DFT results

- low-density amorphous InGaZnO₄ (4.75 g/cm³), O atom (bonded to 4 Zn; 3.15 Å from the defect) at interstitial H (charge +1; as a hydroxyl; nearest metals Ga at 2.2 Å, Zn at 2.3 Å, Zn at 2.4 Å, In at 3.1 Å and Ga at 3.1 Å): r2SCAN (remark: not checked against measurements; a learned potential made the glass; includes a lasting rearrangement of the glass; without the cell's charged background, about 0.2 eV higher per unit of positive charge; with the core hole its sign may differ) initial-state O 1s binding-energy shift (relative to its element's mean in the defect-free film) 0.10 eV, initial-state O 1s binding-energy shift (relative to the same atom without the defect) 0.15 eV
- a-InGaZnO (In:Ga:Zn = 1:3:2), O atom (bonded to 2 In, 1 Ga and 1 Zn; 3.51 Å from the defect) at interstitial H (charge -1; as H on metal; nearest metals In at 1.7 Å, Zn at 1.9 Å, Ga at 2.3 Å, Ga at 2.9 Å and In at 3.3 Å): r2SCAN (remark: not checked against measurements; a learned potential made the glass; usually not the lowest form at this charge; without the cell's charged background, about 0.2 eV higher per unit of positive charge; with the core hole its sign may differ) initial-state O 1s binding-energy shift (relative to its element's mean in the defect-free film) 0.27 eV, initial-state O 1s binding-energy shift (relative to the same atom without the defect) 0.01 eV
- a-InGaZnO (In:Ga:Zn = 2:1:1), O atom (bonded to 2 In and 1 Ga; 2.52 Å from the defect) at an O vacancy holding one H (charge +1; as H on metal; the missing O was bonded to 1 In, 1 Ga and 2 Zn; nearest metals In at 1.9 Å, Zn at 2.0 Å, Zn at 2.1 Å, Ga at 2.2 Å and Ga at 3.6 Å): r2SCAN (remark: not checked against measurements; a learned potential made the glass; without the cell's charged background, about 0.2 eV higher per unit of positive charge; with the core hole its sign may differ) initial-state O 1s binding-energy shift (relative to its element's mean in the defect-free film) -0.13 eV, initial-state O 1s binding-energy shift (relative to the same atom without the defect) 0.35 eV
- a-InGaZnO (In:Ga:Zn = 2:2:1), O atom (bonded to 1 In, 2 Ga and 1 Zn; 3.44 Å from the defect) at interstitial H (charge +1; as a hydroxyl; nearest metals Zn at 2.4 Å, In at 2.4 Å, Zn at 2.6 Å, Ga at 2.7 Å and Zn at 2.9 Å): r2SCAN (remark: not checked against measurements; a learned potential made the glass; without the cell's charged background, about 0.2 eV higher per unit of positive charge; with the core hole its sign may differ) initial-state O 1s binding-energy shift (relative to its element's mean in the defect-free film) 0.11 eV, initial-state O 1s binding-energy shift (relative to the same atom without the defect) 0.10 eV
- a-InGaZnO (In:Ga:Zn = 5:1:6), O atom (bonded to 1 In and 3 Zn; 2.53 Å from the defect) (the lower in shift of 2 such) at interstitial H (charge -1; as H on metal; nearest metals In at 1.9 Å, Zn at 1.9 Å, Zn at 2.4 Å, In at 2.5 Å and Ga at 3.2 Å): r2SCAN (remark: not checked against measurements; a learned potential made the glass; usually not the lowest form at this charge; without the cell's charged background, about 0.2 eV higher per unit of positive charge; with the core hole its sign may differ) initial-state O 1s binding-energy shift (relative to its element's mean in the defect-free film) -0.74 eV, initial-state O 1s binding-energy shift (relative to the same atom without the defect) -0.07 eV